{"formula": "cubic Na2LiRhH6", "sg": "No. 225", "xc": "DFT (PBEsol)", "G_Hill [GPa]": 33.82, "VRH-averaged elastic modulus E [GPa]": 80.18, "elastic tensor component C11 [GPa]": 81.94, "elastic tensor component C12 [GPa]": 22.73, "elastic tensor component C44 [GPa]": 36.96}